Simulation summary

| Compound | Space group | System | Functional | Result |
|---|---|---|---|---|
| tetragonal Pb$_{2}$TiHfO$_{6}$ | P4/mmm | - | DFT-LDA | hole effective mass (harmonic mean over directions) 0.414 m_e |
| WMo7N8 | P-6m2 | -0.5% uniaxial strain along [0001] | DFT (PBEsol) | volume 10 Å^3/atom |